First-principles data

CaTaN2 (R-3m); GGA-PBEsol; ρ(300 K) for 8 nm × 8 nm wire: 43.5 micro-ohm cm
inverse perovskite La3InO; GGA-PBEsol; ρ(300 K) for 8 nm × 8 nm wire: 33.4 micro-ohm cm
alpha-ThSi2-type LaGe2 (I41/amd); GGA-PBEsol; ρ(300 K) for 8 nm × 8 nm wire: 35.7 micro-ohm cm
Ti5CN4 (R-3m); GGA-PBEsol; ρ(300 K) for 8 nm × 8 nm wire: 25.2 micro-ohm cm
Sc2GaAs (Cmcm); GGA-PBEsol; ρ(300 K) for 8 nm × 8 nm wire: 41.5 micro-ohm cm
Hf4GaC2 (Cmcm); GGA-PBEsol; ρ(300 K) for 8 nm × 8 nm wire: 29.5 micro-ohm cm
Ti2Rh6H (Fm-3m); GGA-PBEsol; ρ(300 K) for 8 nm × 8 nm wire: 18.1 micro-ohm cm
body-centered cubic V; GGA-PBEsol; ρ(300 K) for 8 nm × 8 nm wire: 26.6 micro-ohm cm
EuGe2-type SrGe2; GGA-PBEsol; ρ(300 K) for 8 nm × 8 nm wire: 89.2 micro-ohm cm
ordered Zr0.5Ti0.5Te2 (P2/m); GGA-PBEsol; ρ(300 K) for 8 nm × 8 nm wire: 59.9 micro-ohm cm
Nb3Se2 (I4/mmm); GGA-PBEsol; ρ(300 K) for 8 nm × 8 nm wire: 28.8 micro-ohm cm
ZrGe2 (Cmcm); GGA-PBEsol; ρ(300 K) for 8 nm × 8 nm wire: 45.5 micro-ohm cm